Formula; Space group; System; Theory; Result; observed
Ca2ZrSnO6; I4/m; -; PBEsol; "theoretical density 5.032 g cm⁻³; ⟨dNN⟩ 2.125 Å; unit-cell edge length a 5.601 Å; c lattice constant 8.123 Å; average distance from the Ca site to its 8 nearest neighbors 2.633 Å"; -
CsCl-type MnRh; -; -2% biaxial strain in the (001) plane; PBEsol; "theoretical density 9.988 g cm⁻³; ⟨dNN⟩ 2.575 Å; shortest Rh–neighbor distance in the first coordination shell 2.575 Å; longest Rh bond length in the first coordination shell 2.575 Å; lattice strain perpendicular to the (001) planes 2.469 %"; -
GST225 (Ge2Sb2Te5); Cm; -; PBE; "theoretical density 5.879 g cm⁻³; ⟨dNN⟩ 2.859 Å; unit-cell edge length a 13.67 Å; unit cell dimension b 6.098 Å; c lattice constant 9.650 Å; ∠(a, c) of the conventional cell 133.9 deg"; Ge2Sb2Te5 (trigonal, P-3m1): density = 6.35 g/cm³ (single crystal, X-ray density)
FePtCo intermetallic; Imm2; -; PBE; "theoretical density 13.12 g cm⁻³; ⟨dNN⟩ 2.591 Å; unit-cell edge length a 2.679 Å; unit cell dimension b 3.609 Å; c lattice constant 8.110 Å; average distance from the Co site to its 12 nearest neighbors 2.641 Å"; -
K2SbNbO6; P4/mmm; -; PBEsol; "theoretical density 5.123 g cm⁻³; ⟨dNN⟩ 2.151 Å; unit-cell edge length a 3.985 Å; c lattice constant 7.936 Å; average distance from the Sb site to its 6 nearest neighbors 1.992 Å"; -
NaTl-type LiCd; Fd-3m; -; PBE; "theoretical density 5.187 g cm⁻³; ⟨dNN⟩ 2.917 Å; unit-cell edge length a 6.736 Å; average distance from the Cd site to its 8 nearest neighbors 2.917 Å"; a = 6.701 Å (NaTl type (B32))
copper zinc oxide CuZnO2; P3m1; -; PBE; "theoretical density 5.525 g cm⁻³; ⟨dNN⟩ 1.982 Å; unit-cell edge length a 3.246 Å; c lattice constant 10.60 Å; average distance from the Cu site to its 4 nearest neighbors 1.982 Å"; -
tetragonal barium metatitanate; -; -; PBE; "theoretical density 5.735 g cm⁻³; ⟨dNN⟩ 2.093 Å; unit-cell edge length a 3.996 Å; c lattice constant 4.227 Å; minimum distance from Ti to any other atom 1.815 Å"; density = 6.017 g/cm³, a = 3.994 Å (perovskite)
Ge2BiInTe5; R3m; -; rev-vdW-DF2; "theoretical density 6.655 g cm⁻³; ⟨dNN⟩ 2.952 Å; unit-cell edge length a 4.258 Å; c lattice constant 52.77 Å; average distance from the In site to its 6 nearest neighbors 3.044 Å"; -
barium strontium hafnium oxide BaSrHf2O6; P4/mmm; -; PBEsol; "theoretical density 8.020 g cm⁻³; ⟨dNN⟩ 2.224 Å; unit-cell edge length a 4.125 Å; c lattice constant 8.249 Å; average distance from the Hf site to its 6 nearest neighbors 2.063 Å"; -
vanadium(III) nitride (VN); P63/mmc; -; PBE; "theoretical density 6.194 g cm⁻³; ⟨dNN⟩ 2.070 Å; unit-cell edge length a 2.754 Å; c lattice constant 5.303 Å; minimum distance from V to any other atom 2.070 Å"; VN (phase not stated): density = 6.13 g/cm³ (cubic)
BAlN2; P4/mmm; -; PBEsol; "theoretical density 3.909 g cm⁻³; ⟨dNN⟩ 1.907 Å; unit-cell edge length a 2.707 Å; c lattice constant 3.814 Å; average distance from the B site to its 6 nearest neighbors 1.912 Å"; -
barium carbonate (BaCO3); C2/m; -; PBEsol; "theoretical density 4.205 g cm⁻³; ⟨dNN⟩ 1.572 Å; unit-cell edge length a 7.369 Å; unit cell dimension b 5.275 Å; c lattice constant 8.754 Å; ∠(a, c) of the conventional cell 113.7 deg"; BaCO3 (Pnma): density = 4.3 g/cm³ (synthetic)
ZrGe2SiO8; C2/m; -; LDA; "theoretical density 5.719 g cm⁻³; ⟨dNN⟩ 1.832 Å; unit-cell edge length a 8.682 Å; unit cell dimension b 5.910 Å; c lattice constant 4.446 Å; ∠(a, c) of the conventional cell 92.03 deg"; -
titanium(IV) oxide (TiO2); P3221; -; PBEsol; "theoretical density 2.245 g cm⁻³; ⟨dNN⟩ 1.808 Å; unit-cell edge length a 5.712 Å; c lattice constant 6.273 Å; average distance from the Ti site to its 4 nearest neighbors 1.808 Å"; TiO2 (rutile, P42/mnm): density = 4.25 g/cm³ (from X-ray cell)
Te2MoSe9; Cmmm; -; PBE; "theoretical density 3.844 g cm⁻³; ⟨dNN⟩ 2.545 Å; unit-cell edge length a 7.955 Å; unit cell dimension b 22.26 Å; c lattice constant 5.181 Å; average distance from the Se site to its 2 nearest neighbors 2.570 Å"; -
SrPbZrSnO6; I-4; -; PBE; "theoretical density 7.096 g cm⁻³; ⟨dNN⟩ 2.198 Å; unit-cell edge length a 5.802 Å; c lattice constant 8.353 Å; average distance from the Sn site to its 6 nearest neighbors 2.084 Å"; -
AlBNAs; P3m1; -; rev-vdW-DF2; "theoretical density 3.748 g cm⁻³; ⟨dNN⟩ 2.088 Å; unit-cell edge length a 2.647 Å; c lattice constant 9.252 Å; average distance from the As site to its 9 nearest neighbors 2.710 Å"; -
ZrNbGe4; F222; -; r2SCAN; "theoretical density 7.681 g cm⁻³; ⟨dNN⟩ 2.679 Å; unit-cell edge length a 5.153 Å; unit cell dimension b 8.854 Å; c lattice constant 8.996 Å; average distance from the Zr site to its 10 nearest neighbors 2.863 Å"; -
zirconium vanadium silicide ZrVSi4; P2/c; -; PBEsol; "theoretical density 4.896 g cm⁻³; ⟨dNN⟩ 2.508 Å; unit-cell edge length a 4.810 Å; unit cell dimension b 8.589 Å; c lattice constant 4.804 Å; ∠(a, c) of the conventional cell 119.6 deg"; -
zirconium hafnium oxide ZrHf3O8; Pmm2; -; PBE; "theoretical density 4.970 g cm⁻³; ⟨dNN⟩ 1.992 Å; unit-cell edge length a 4.012 Å; unit cell dimension b 6.473 Å; c lattice constant 9.711 Å; average distance from the Hf site to its 5 nearest neighbors 2.033 Å"; -
Nb2Ti2CN3; Cmmm; -; PBEsol; "theoretical density 6.896 g cm⁻³; ⟨dNN⟩ 2.137 Å; unit-cell edge length a 6.103 Å; unit cell dimension b 8.659 Å; c lattice constant 3.058 Å; average distance from the Ti site to its 6 nearest neighbors 2.162 Å"; -
vanadium tantalum oxide VTaO4; Cmc21; -; PBEsol; "theoretical density 7.177 g cm⁻³; ⟨dNN⟩ 1.937 Å; unit-cell edge length a 3.516 Å; unit cell dimension b 15.97 Å; c lattice constant 4.876 Å; average distance from the V site to its 7 nearest neighbors 2.121 Å"; -
Sn4SSe7; Pm; -; PBE+D3(BJ); "theoretical density 5.543 g cm⁻³; ⟨dNN⟩ 2.583 Å; unit-cell edge length a 6.741 Å; unit cell dimension b 4.205 Å; c lattice constant 11.20 Å; ∠(a, c) of the conventional cell 90.37 deg"; -